Computed values

TiNiSi-type LaPtSn (Pnma), r2SCAN structure, axes b < a < c / DFT-r2SCAN / ballistic conductance per unit area across the (001) plane: 0.288 ×10¹⁵ S/m² / ballistic conductance per unit area across the (100) plane: 0.294 ×10¹⁵ S/m² / ballistic conductance per unit area across the (010) plane: 0.482 ×10¹⁵ S/m² / ballistic conductance per unit area across the (110) plane: 0.433 ×10¹⁵ S/m² / ballistic conductance per unit area across the (101) plane: 0.300 ×10¹⁵ S/m² / ballistic conductance per unit area across the (011) plane: 0.450 ×10¹⁵ S/m²
w-AlN, H interstitial defect next to the Al vacancy (Hᵢ–V_Al), charge +1, spin 3/2, about Cs symmetry, nucleus: Al with 4 N at 1.87 to 1.88 Å, 1.88 Å from the atom with the most spin, mean of 2 alike, the higher in isotropic coupling's size of 2 such / PBEsol on HSE06 geometries (remark: a state with opposed spins is lower; the ground state is unsure; the isotropic part lacks core polarization) / ²⁷Al isotropic hyperfine coupling constant: -8.33 MHz / axial hyperfine coupling constant b of ²⁷Al with A∥ = a + 2b: 0.34 MHz
the gas-phase dissociative ionization e⁻ + AlMe2(NHMe) → AlMe(NHMe)⁺ + CH3 + 2 e⁻ / PBE0-D3(BJ)//ωB97X-D3(BJ) (remark: not checked against measurements) / thermochemical reaction threshold ΔE(0 K): 9.80 eV
InGaZnO₄ (P2/m), O vacancy next to Mg replacing Zn (VO–MgZn), no cation disorder, O site with first shell of 3 In + 1 Zn at mean distance 2.12 Å, net spin moment 0 μB in charge state +2 and 1 μB in charge state +1 / DFT-HSE06 (remark: one charge is never the lowest (negative U); the pair isn't bound at some charges; such barriers missed their lab check, and real ones can be far lower) / classical barrier for hole capture at charge state +1 (configuration-coordinate diagram): 0.78 eV